First-principles data

We ran r2SCAN+U on K2NaVF6 (Fm-3m) (remark: the magnetic order is undecided) and found that its magnetic moment is 0.20 Bohr magnetons per atom.
We ran r2SCAN+D4 on Li4(OH)2Se (C2/m) and found that its magnetic moment is 0.00 Bohr magnetons per atom.
We ran r2SCAN meta-GGA on CuZn (Pnma) and found that its magnetic moment is 0.00 Bohr magnetons per atom.
We ran HSE06 hybrid DFT on rhombohedral Li<sub>2</sub>TaVO<sub>6</sub> (R3, no. 146) and found that its magnetic moment is 0.00 Bohr magnetons per atom.
When BiF4Na (R-3m, no. 166) is calculated with GGA-PBE, the magnetic moment is 0.00 Bohr magnetons per atom.
When hexagonal LiPtTe (P6<sub>3</sub>mc, no. 186) is calculated with r2SCAN meta-GGA, the magnetic moment is 0.00 Bohr magnetons per atom.
We ran r2SCAN+rVV10 on trigonal BaHfCl<sub>6</sub> (P-31c, no. 163) and found that its magnetic moment is 0.00 Bohr magnetons per atom.
When trigonal Tl<sub>4</sub>V<sub>2</sub>O<sub>7</sub> (P-3m1, no. 164) is calculated with r2SCAN+rVV10, the magnetic moment is 0.00 Bohr magnetons per atom.
When ScRh2Sn (Fm-3m) is calculated with GGA-PBE, the magnetic moment is 0.00 Bohr magnetons per atom.
We ran GGA-PBEsol on rhombohedral LiRaCl<sub>3</sub> (R-3c, no. 167) and found that its magnetic moment is 0.00 Bohr magnetons per atom.
When orthorhombic K<sub>2</sub>PtAs<sub>2</sub> (Cmcm, no. 63) is calculated with r2SCAN+rVV10, the magnetic moment is 0.00 Bohr magnetons per atom.
When orthorhombic Nb<sub>2</sub>B (Cmcm, no. 63) is calculated with B3LYP, the magnetic moment is 0.00 Bohr magnetons per atom.